Compound	Space group	System	Method	Remark	Total energy with respect to the I4/mmm structure [meV per atom]
CaAl2Si2-type BaMg2As2	-	-	GGA-PBEsol	-	-29.55
BaO2	Fm-3m, #225	-	HSE	doubtful: it includes the strain energy of another functional's geometry	1442
TaPt2	Immm, #71	-	RPA@r2SCAN	-	11.54
BaMg2Sb2	C2/c, #15	-	PET-OMat-S+D3(BJ) (machine-learned potential)	-	57.63
NiCu3	Cmmm, #65	-	HISS	doubtful: it includes the strain energy of another functional's geometry	3.97
MoNi3	Pm-3n, #223	-	OFR2	-	32.76
hcp In	P6_3/mmc, #194	relaxed from Cmcm	GGA-PBEsol	doubtful	1.36
RuIr3	Cmmm, #65	-	PET-OMAD-S (machine-learned potential)	-	7.56
Ni2CuIn	Fm-3m, #225	-	HSE	doubtful: it includes the strain energy of another functional's geometry	24.76
PdCu3	P63/mmc	-	HSE	doubtful: it includes the strain energy of another functional's geometry	-3.12
WNi3	Pm-3n, #223	-	MS2	doubtful: it includes the strain energy of another functional's geometry	27.00
Cu3Si	P6_3/mmc, #194	-	WC	doubtful: it includes the strain energy of another functional's geometry	-11.45